Simulation summary

(100) LaCoBN surface (space group P4/nmm, #129), d_slab = 12.9 Å
functional: DFT-r2SCAN
surface energy: 1.92 J/m2

(11-20) Y3N2 surface (space group R-3m, #166), d_slab = 3.5 Å
functional: DFT-PBEsol
surface energy: 1.09 J/m2

(110) AcSCl surface (space group F-43m, #216), d_slab = 7.4 Å
functional: DFT-r2SCAN
surface energy: 0.54 J/m2

BaSrMgAs2 (space group Cmc21), (100) surface, 6.8 Å film
functional: PET-OMAD-S (machine-learned potential)
surface energy: 0.84 J/m2

BaNiF4 (barium nickel fluoride) (space group Cmc21, #36), (010)-oriented surface, d_slab = 14.4 Å
functional: DFT-r2SCAN
surface energy: 0.36 J/m2

(001) SrMg2Ag surface (space group Cmcm, #63), d_slab = 8.4 Å
functional: PET-OMAD-S (machine-learned potential)
surface energy: 0.73 J/m2

(0001) Co2Ga2Sn surface (space group P-3m1, #164), d_slab = 4.9 Å
functional: r²SCAN+rVV10
surface energy: 1.75 J/m2

(0001) Ti6Bi2N surface (space group P-3m1, #164), d_slab = 4.8 Å
functional: PET-OMAD-S (machine-learned potential)
surface energy: 1.38 J/m2

(10-10) HfMoAs surface (space group P-62m, #189), d_slab = 12.2 Å
functional: DFT-HSE06
remark: doubtful: it includes the strain energy of another functional's geometry
surface energy: 2.22 J/m2

(110) BaSr2Ca3 surface (space group P4/mmm, #123), d_slab = 9.7 Å
functional: r²SCAN+SOC
remark: doubtful: the cells may differ in a second way, such as a distortion that only some of them made, so their differences needn't come from the stated change
surface energy: 0.41 J/m2

(11-20) Ca4Ag2InGa surface (space group R-3m, #166), d_slab = 7.8 Å
functional: DFT-HSE06
remark: doubtful: it includes the strain energy of another functional's geometry
surface energy: 0.68 J/m2

RuRhNi2 (space group I-4m2), (100) surface, 5.4 Å film
functional: DFT-HSE06
remark: doubtful: it includes the strain energy of another functional's geometry
surface energy: 2.79 J/m2

(001) Ag3In surface (space group Pmmn, #59), d_slab = 5.1 Å
functional: DFT-PBEsol
surface energy: 0.80 J/m2

(110) Ca5Ag4Zn surface (space group P4/mmm, #123), d_slab = 10.3 Å
functional: DFT-HSE06
remark: doubtful: it includes the strain energy of another functional's geometry
surface energy: 0.61 J/m2

(100) ordered GaAs0.4Sb0.6 surface (space group I-4m2, #119), d_slab = 8.4 Å
functional: DFT-PBEsol
surface energy: 0.57 J/m2

(110) MgZn2Te3 surface (space group C2221, #20), d_slab = 5.9 Å
functional: DFT-HSE06
surface energy: 0.31 J/m2